Y2ScNiCu2Al3 in Amm2, point defect Cd(Cu), 1 out of 8 | HSE06 | density of states within about 0.4 eV of the Fermi level: 0.533 states/eV per atom
Rh3Sn intermetallic in P63/mmc, (10-10) surface plane, film 9.6 angstroms in thickness | r²SCAN+SOC | calculated band gap: 0.00 eV
HfCr3Zn2N2 (hafnium chromium zinc nitride) in Cm | PBEsol | density of states within about 0.4 eV of the Fermi level: 0.656 states/eV per atom | spin polarisation near the Fermi level: 15.76 % | largest spin moment on one atom: 1.530 μB | energy of mixing from Cr2ZnN and Hf2ZnN in the P63/mmc structure: 42.86 meV/atom
In5N3As2 in R-3m | PBEsol | lattice constant a: 3.463 Å | lattice constant c: 47.18 Å
SrS2O6 in R3, sheet, 4 layers | HSE06+D3 (remark: doubtful: the cells may differ in a second way, such as a distortion that only some of them made, so their differences needn't come from the stated change) | calculated band gap: 7.12 eV
FeSbTe in P21/c, (001) surface plane, film 11.7 angstroms in thickness | PBEsol | work function: 4.64 eV
Pb4S3Se in Pmmn, (010) surface, 9.0 Å film | HSE06 | calculated band gap: 1.47 eV
Nb6CN2 in P-31m, (10-10) surface plane, film 9.2 angstroms in thickness | r2SCAN | density of states within about 0.2 eV of the Fermi level: 0.637 states/eV per atom